DFT results

We ran GGA-PBEsol on the band of the bend of CH bonded to two C (mixed with the bend of CH bonded to two C and Cu; the 7th highest in wavenumber of 8 such; one mode per cell) at the reacting site after the step aniline → NHPh* + H* (aniline dissociates at a bond to H) on bare Cu(111) (0.9 nm² cell) (remark: not checked against measurements; the product may have lower forms) and found that its infrared intensity I_⊥ (per cell, field perpendicular to the surface plane) is 0.2 km/mol.